Calculated properties

With DD-r²SCANH with spin-orbit coupling, we obtain for Cd(NO3)Br (space group No. 1) a calculated band gap of 5.57 eV.
With r²SCAN, we obtain for Ba3ZrO5 (space group Amm2) an energy of formation of -3.23 eV/atom.
With r²SCAN+rVV10, we obtain for Cd2SnSiAs4 (space group No. 82) an energy of formation of -0.18 eV/atom.
Calculations on LaAsS (space group No. 62) with r²SCAN+D4 yield a quadrupole resonance frequency of ⁷⁵As of 122.7 MHz.